First-principles data

Task: estimate the r2SCAN result for an O atom (bonded to 1 In, 2 Ga and 1 Zn; 2.40 Å from the defect) at an O vacancy holding two H (charge +2; as one H on metal and a hydroxyl; the missing O was bonded to 1 Ga and 3 Zn; nearest metals Zn at 1.8 Å, Zn at 1.9 Å, Zn at 2.1 Å, Ga at 2.4 Å and In at 3.4 Å) in amorphous phase of In-Ga-Zn-O with 1:2:1 cation stoichiometry (remark: not checked against measurements; a learned potential made the glass; without the cell's charged background, about 0.2 eV higher per unit of positive charge; with the core hole its sign may differ).
Answer: O 1s BE shift (initial state only) vs. mean O BE of the defect-free film 0.40 eV and initial-state ΔBE(O 1s) vs. the same atom without the defect 0.79 eV

Q: What does r2SCAN give for an O atom (bonded to 1 In, 1 Ga and 3 Zn; 3.19 Å from the defect) at an O vacancy holding one H (charge +1; as H on metal; the missing O was bonded to 1 Ga and 3 Zn; nearest metals Zn at 1.8 Å, Zn at 1.9 Å, Zn at 2.6 Å, Ga at 3.0 Å and In at 3.4 Å) in am-InGaZnO4 (remark: not checked against measurements; a learned potential made the glass; without the cell's charged background, about 0.2 eV higher per unit of positive charge; with the core hole its sign may differ)?
A: The O 1s BE shift (initial state only) vs. mean O BE of the defect-free film is 0.47 eV and the initial-state ΔBE(O 1s) vs. the same atom without the defect is 0.24 eV.

Q: What does r2SCAN give for an O atom (bonded to 2 In and 2 Zn; to 1 In and 2 Zn without the defect; 3.06 Å from the defect) at interstitial H (charge -1; as a hydroxyl; nearest metals Zn at 2.3 Å, Zn at 2.5 Å, In at 2.7 Å, In at 2.9 Å and In at 2.9 Å) in amorphous indium zinc oxide with an atomic In:Zn ratio of 2:1 (remark: not checked against measurements; a learned potential made the glass; it may ionize in a larger cell; metals trap two of the electrons, and in HSE06 such forms are almost never as stable as charge +1; includes a lasting rearrangement of the glass; without the cell's charged background, about 0.2 eV higher per unit of positive charge; with the core hole its sign may differ)?
A: The O 1s BE shift (initial state only) vs. mean O BE of the defect-free film is -0.01 eV and the initial-state ΔBE(O 1s) vs. the same atom without the defect is 0.20 eV.

Q: What does r2SCAN give for an O atom (bonded to 1 In, 2 Ga and 1 Zn; to 2 Ga and 1 Zn without the defect; 3.06 Å from the defect) at an O vacancy (charge 0; the missing O was bonded to 2 In and 1 Ga; nearest metals Ga at 1.6 Å, In at 1.9 Å, In at 2.6 Å, In at 3.5 Å and In at 3.7 Å) in amorphous phase of In-Ga-Zn-O with 3:1:1 cation stoichiometry (remark: not checked against measurements; a learned potential made the glass; it may ionize in a larger cell; with the core hole its sign may differ)?
A: The O 1s BE shift (initial state only) vs. mean O BE of the defect-free film is 0.53 eV and the initial-state ΔBE(O 1s) vs. the same atom without the defect is -0.22 eV.

Task: estimate the r2SCAN result for an O atom (neighbours Ga at 1.86 Å (which has 5 O), Ga at 1.91 Å (3 O), Ga at 1.95 Å (5 O); 2.29 Å from the defect) at an O vacancy holding one H (charge -1; as H on metal; the missing O was bonded to 3 Ga; nearest metals Ga at 1.9 Å, Ga at 2.0 Å, Ga at 2.6 Å, Ga at 3.2 Å and Ga at 3.4 Å) in amorphous indium gallium oxide with an atomic In:Ga ratio of 1:5 (remark: not checked against measurements; a learned potential made the glass; metals trap two of the electrons, and in HSE06 such forms are almost never as stable as charge +1; without the cell's charged background, about 0.2 eV higher per unit of positive charge; with the core hole its sign may differ).
Answer: O 1s BE shift (initial state only) vs. mean O BE of the defect-free film -0.63 eV and initial-state ΔBE(O 1s) vs. the same atom without the defect -0.71 eV

Q: What does r2SCAN give for an O atom (bonded to 3 In and 1 Zn; 2.82 Å from the defect) at interstitial H (charge -1; as a hydroxyl; nearest metals Zn at 2.2 Å, Zn at 2.4 Å, Zn at 2.4 Å, In at 2.6 Å and Zn at 2.7 Å) in amorphous indium zinc oxide with an atomic In:Zn ratio of 1:3 (remark: not checked against measurements; a learned potential made the glass; it may ionize in a larger cell; metals trap two of the electrons, and in HSE06 such forms are almost never as stable as charge +1; includes a lasting rearrangement of the glass; without the cell's charged background, about 0.2 eV higher per unit of positive charge; with the core hole its sign may differ)?
A: The O 1s BE shift (initial state only) vs. mean O BE of the defect-free film is 0.04 eV and the initial-state ΔBE(O 1s) vs. the same atom without the defect is 0.16 eV.

Task: estimate the r2SCAN result for an O atom (bonded to 3 In and 1 Zn; 2.88 Å from the defect) at an O vacancy holding one H (charge +1; as H on metal; the missing O was bonded to 1 In, 1 Ga and 2 Zn; nearest metals Zn at 1.8 Å, Zn at 2.1 Å, In at 2.5 Å, Ga at 2.9 Å and Zn at 3.4 Å) in amorphous In-Ga-Zn oxide (In:Ga:Zn = 4:2:3) (remark: not checked against measurements; a learned potential made the glass; without the cell's charged background, about 0.2 eV higher per unit of positive charge; with the core hole its sign may differ).
Answer: O 1s BE shift (initial state only) vs. mean O BE of the defect-free film -0.07 eV and initial-state ΔBE(O 1s) vs. the same atom without the defect -0.08 eV

Q: What does r2SCAN give for an O atom (bonded to 1 In and 3 Zn; to 1 Ga and 3 Zn without the defect; 2.61 Å from the defect) at an O vacancy (charge +2; the missing O was bonded to 1 In, 2 Ga and 1 Zn; nearest metals Zn at 2.0 Å, In at 2.1 Å, Ga at 2.2 Å, Ga at 2.3 Å and In at 3.7 Å) in amorphous phase of In-Ga-Zn-O with 3:1:2 cation stoichiometry (remark: not checked against measurements; a learned potential made the glass; includes a lasting rearrangement of the glass; without the cell's charged background, about 0.2 eV higher per unit of positive charge; with the core hole its sign may differ)?
A: The O 1s BE shift (initial state only) vs. mean O BE of the defect-free film is -0.52 eV and the initial-state ΔBE(O 1s) vs. the same atom without the defect is 0.16 eV.

Q: What does r2SCAN give for an O atom (bonded to 3 In; 3.58 Å from the defect) at an O vacancy holding one H (charge -1; as H on metal; the missing O was bonded to 3 In and 1 Ga; nearest metals Ga at 1.6 Å, In at 2.3 Å, In at 2.6 Å, In at 3.0 Å and In at 3.6 Å) in amorphous indium gallium oxide with an atomic In:Ga ratio of 3:1 (remark: not checked against measurements; a learned potential made the glass; it may ionize in a larger cell; metals trap two of the electrons, and in HSE06 such forms are almost never as stable as charge +1; without the cell's charged background, about 0.2 eV higher per unit of positive charge; with the core hole its sign may differ)?
A: The O 1s BE shift (initial state only) vs. mean O BE of the defect-free film is 0.19 eV and the initial-state ΔBE(O 1s) vs. the same atom without the defect is 0.12 eV.

Task: estimate the r2SCAN result for an O atom (neighbours Zn at 1.93 Å (which has 4 O), Zn at 1.97 Å (4 O), In at 2.08 Å (5 O)) in amorphous indium zinc oxide with an atomic In:Zn ratio of 1:5 (defect-free, quenched sample 1) (remark: not checked against measurements; a learned potential made the glass).
Answer: O 1s BE shift (initial state only) vs. mean O BE of the defect-free film -0.24 eV

Task: estimate the r2SCAN result for an O atom (bonded to 2 In and 2 Zn; 3.09 Å from the defect) at an O vacancy holding one H (charge -1; as H on metal; the missing O was bonded to 2 In, 1 Ga and 1 Zn; nearest metals Ga at 2.0 Å, In at 2.2 Å, In at 2.2 Å, Zn at 2.3 Å and In at 3.4 Å) in amorphous phase of In-Ga-Zn-O with 5:1:3 cation stoichiometry (remark: not checked against measurements; a learned potential made the glass; it may ionize in a larger cell; metals trap two of the electrons, and in HSE06 such forms are almost never as stable as charge +1; without the cell's charged background, about 0.2 eV higher per unit of positive charge; with the core hole its sign may differ).
Answer: O 1s BE shift (initial state only) vs. mean O BE of the defect-free film -0.10 eV and initial-state ΔBE(O 1s) vs. the same atom without the defect 0.08 eV

Task: estimate the r2SCAN result for an O atom (bonded to 4 Zn; 3.34 Å from the defect) at an O vacancy (charge 0; the missing O was bonded to 1 Ga and 3 Zn; nearest metals Ga at 1.6 Å, Zn at 1.6 Å, Zn at 1.9 Å, Zn at 2.5 Å and Zn at 3.3 Å) in amorphous phase of In-Ga-Zn-O with 1:3:6 cation stoichiometry (remark: not checked against measurements; a learned potential made the glass; with the core hole its sign may differ).
Answer: O 1s BE shift (initial state only) vs. mean O BE of the defect-free film 0.33 eV and initial-state ΔBE(O 1s) vs. the same atom without the defect 0.16 eV

Q: What does r2SCAN give for an O atom (bonded to 4 Zn; 3.35 Å from the defect) at an O vacancy (charge +2; the missing O was bonded to 1 Ga and 2 Zn; nearest metals Zn at 2.3 Å, Zn at 2.6 Å, Zn at 2.7 Å, Zn at 2.7 Å and Ga at 3.1 Å) in amorphous gallium zinc oxide with an atomic Ga:Zn ratio of 1:5 (remark: not checked against measurements; a learned potential made the glass; includes a lasting rearrangement of the glass; without the cell's charged background, about 0.2 eV higher per unit of positive charge; with the core hole its sign may differ)?
A: The O 1s BE shift (initial state only) vs. mean O BE of the defect-free film is -0.07 eV and the initial-state ΔBE(O 1s) vs. the same atom without the defect is 0.31 eV.

Task: estimate the r2SCAN result for an O atom (bonded to 3 In; 2.57 Å from the defect) at an O vacancy (charge 0; the missing O was bonded to 4 In; nearest metals In at 1.7 Å, In at 2.2 Å, In at 2.3 Å, In at 2.6 Å and Zn at 3.1 Å) in amorphous indium zinc oxide with an atomic In:Zn ratio of 1:1 (remark: not checked against measurements; a learned potential made the glass; includes a lasting rearrangement of the glass; with the core hole its sign may differ).
Answer: O 1s BE shift (initial state only) vs. mean O BE of the defect-free film -0.31 eV and initial-state ΔBE(O 1s) vs. the same atom without the defect -0.07 eV

Task: estimate the r2SCAN result for an O atom (bonded to 2 In and 2 Ga; to 2 In and 1 Ga without the defect; 3.00 Å from the defect) at an O vacancy holding one H (charge -1; as H on metal; the missing O was bonded to 2 Ga and 1 Zn; nearest metals Ga at 1.7 Å, Ga at 1.9 Å, Zn at 2.4 Å, Ga at 2.6 Å and Ga at 3.7 Å) in amorphous In-Ga-Zn oxide (In:Ga:Zn = 2:1:1) (remark: not checked against measurements; a learned potential made the glass; the structure isn't a minimum in HSE06; metals trap two of the electrons, and in HSE06 such forms are almost never as stable as charge +1; without the cell's charged background, about 0.2 eV higher per unit of positive charge; with the core hole its sign may differ).
Answer: O 1s BE shift (initial state only) vs. mean O BE of the defect-free film -0.17 eV and initial-state ΔBE(O 1s) vs. the same atom without the defect 0.15 eV

Q: What does r2SCAN give for an O atom (bonded to 2 Ga and 1 Zn; 3.34 Å from the defect) at an O vacancy holding one H (charge +1; as H on metal; the missing O was bonded to 1 In, 2 Ga and 1 Zn; nearest metals Ga at 2.0 Å, Ga at 2.2 Å, Zn at 2.2 Å, In at 2.6 Å and Ga at 2.9 Å) in amorphous phase of In-Ga-Zn-O with 2:3:1 cation stoichiometry (remark: not checked against measurements; a learned potential made the glass; includes a lasting rearrangement of the glass; without the cell's charged background, about 0.2 eV higher per unit of positive charge; with the core hole its sign may differ)?
A: The O 1s BE shift (initial state only) vs. mean O BE of the defect-free film is -0.11 eV and the initial-state ΔBE(O 1s) vs. the same atom without the defect is 0.30 eV.